First-principles data

Calculations on chalcopyrite ZnGeAs2 (I-42d) (biaxially strained by +3% in the (001) plane) with DFT-PBEsol (remark: doubtful: the k-points may have missed a band edge, or a crossing of bands) yield a calculated gap between filled and empty levels of 0.018 eV.

Calculations on Bi substituting for Si in zinc-blende SiGe (F-43m) (12.5% Bi) with GFN1-xTB (tight binding) yield a calculated gap between filled and empty levels of 0.000 eV.

Calculations on a neutral H interstitial in SnGe7 (Pmm2) (32-atom cell) with DFT (LDA) yield a calculated gap between filled and empty levels of 0.000 eV.

With r²SCAN+rVV10, we obtain for Si substituting for Bi (site 3 of 4) in Bi4Se3Te3 (Cm) (1 in 12) (remark: doubtful: the moment doesn't fit the electron count, so bands are partly filled on this k-mesh) a calculated gap between filled and empty levels of 0.000 eV.